Within SOGGA, a neutral missing As atom (v_As) in UAsS [I4/mmm] (30-atom cell, from the pure elements) (remark: doubtful: it includes the strain energy of another functional's geometry) is found to have a defect formation energy of 1.0 eV. A neutral missing Ga atom (v_Ga) (site 2 of 2) in Ga₃Al₅As₈ [Pmm2] (64-atom cell, from the pure elements) was studied in DFT (PBEsol) (remark: doubtful), where its defect formation energy equals 3.6 eV. Within r²SCAN+SOC, neutral Pd on the Cu site (Pd_Cu) (site 1 of 2) in Pd₃Cu₃Sn₂ [Pmm2] (32-atom cell, from the pure elements) (remark: doubtful: it includes the strain energy of another functional's geometry) is found to have a defect formation energy of -0.7 eV. Within PET-OMAD-S (machine-learned potential), a neutral missing Hg atom (v_Hg) (site 2 of 3) in Hg₃Zn₃Se₂Te₄ [Pmm2] (24-atom cell, from the pure elements) is found to have a defect formation energy of 1.0 eV. A neutral missing H atom (v_H) (site 2 of 2) in NaAcFeH₆ [P3m1] (27-atom cell, from the pure elements) was studied in hybrid DFT (HSE06) (remark: doubtful: it includes the strain energy of another functional's geometry), where its defect formation energy equals 1.5 eV. Within TPSS, a neutral missing Bi atom (v_Bi) (5-fold site) in Ba₂GeBi₅ [I4mm] (32-atom cell, from the pure elements) (remark: doubtful: it includes the strain energy of another functional's geometry) is found to have a defect formation energy of 0.9 eV. A neutral Pd-on-Mg antisite (next to 7 Mg and 7 Pd) in Mg4Pd3 [R-3] (28-atom cell, Mg-rich) was studied in hybrid DFT (HSE06) (remark: doubtful: it includes the strain energy of another functional's geometry), where its defect formation energy equals 1.9 eV. Within r²SCAN+D3(BJ)-ATM, a neutral Sc-on-Li antisite in LiSc2NbN4 [Fmm2] (32-atom cell, from the pure elements) is found to have a defect formation energy of -2.5 eV. Within DFT (PBEsol), a neutral Zn interstitial in ZnPo [F-43m] (32-atom cell, Zn-rich) (remark: doubtful) is found to have a defect formation energy of 1.4 eV. Neutral Cr on the W site (Cr_W) in WCrB [Pnma] (24-atom cell, from the pure elements) was studied in DFT (r2SCAN), where its defect formation energy equals 0.7 eV. Within DFT (r2SCAN), a neutral La-on-Ca antisite in CaLaFe2O6 [R32] (40-atom cell, from the pure elements) (remark: doubtful) is found to have a defect formation energy of -2.1 eV. A neutral Te vacancy (next to 3 Pd and 1 Ta) in a sheet of TaPdNiTe3 (36-atom cell, from the pure elements) was studied in DFT (r2SCAN) (remark: doubtful: it includes the strain energy of another functional's geometry), where its defect formation energy equals 1.8 eV.